First-principles data

| Compound | Symmetry | Method | ρ$_{calc}$ [g/cm³] | Mean nearest-neighbor separation [Å] | Cell parameter a [Å] | Length of lattice vector c [Å] | avg. distance from Cu to its 12 NNs [Å] | avg. distance from Ag to its 12 NNs [Å] |
|---|---|---|---|---|---|---|---|---|
| Zr$_2$Pt$_{12}$CuAg | I4/mmm | r²SCAN | 17.83 | 2.786 | 5.644 | 15.76 | 2.787 | 2.814 |